When the reaction SiH2Cl2(g) → SiH2Cl* + Cl* (dissociative adsorption) at two neighbouring atoms of a step's edge (bare Si and bare Si) on H-covered Si(001)-(2×1) with unrebonded SB step edges, apart from the reacting sites (4.73 nm² supercell) is calculated with RPBE//r2SCAN+rVV10 (remark: not checked against measurements), the adsorption energy before reaction, E(adsorbed) − E(separated) is 0.26 eV and the energy change on going from the separated reactants to the product is -1.38 eV.